Simulation summary

Crystal, System, Method, Remark, Electron optical effective mass [m_e], Bare plasma energy [eV]
"InSb:Se (F-43m, N_Se = 4.5×10²⁰ cm⁻³, 3.12% of Sb sites)", "periodic array of neutral dopants, at the undoped r2SCAN+rVV10 lattice, no spin-orbit coupling", TASK on r2SCAN geometries, the same calculation in HSE06 missed its lab check; the sampled k-points may miss some valleys, 0.209, 1.72
β-Ga2O3 (C2/m) with 5.56% I occupancy of the O sublattice (N_I = 3.2×10²¹ cm⁻³), "periodic array of neutral dopants, site beside 3 Ga (1 of them tetrahedral), at the undoped r2SCAN lattice, no spin-orbit coupling", LAK on r2SCAN geometries, "the same calculation in HSE06 missed its lab check; the mass is rough, as the band is strongly mixed", 0.652, 2.59